DFT results

Al4Te3SeAt4 (P1), at 2 GPa / r²SCAN+D3(BJ) / lowest optical phonon at the zone centre (negative if imaginary): 29.15 cm⁻¹
LaTeCl (P63mc) / rev-vdW-DF2 / theoretical smallest direct gap: 2.293 eV